Task: estimate the r2SCAN+rVV10 result for Sn₅Te₆ (No. 166) (remark: metallic, and in good metals electrons carry most of the heat).
Answer: electronic part of the thermal conductivity (WF law, r2SCAN, 300 K) 6.7 W m⁻¹ K⁻¹, B/G 2.90, vl 2.87 km/s, sound velocity vT (shear mode) 1.40 km/s, average sound speed v_avg 1.57 km/s, Debye temperature TD 147 K and minimum lattice thermal conductivity 0.31 W m⁻¹ K⁻¹

Q: What does r²SCAN give for Pd₂CuAu (No. 123) (remark: metallic, and in good metals electrons carry most of the heat)?
A: The electronic thermal conductivity κe at 300 K estimated using the Wiedemann-Franz law is 240 W m⁻¹ K⁻¹, the B/G is 3.62, the vl is 4.19 km/s, the sound velocity vT (shear mode) is 1.88 km/s, the average sound speed v_avg is 2.12 km/s, the Debye temperature TD is 257 K and the minimum lattice thermal conductivity is 0.73 W m⁻¹ K⁻¹.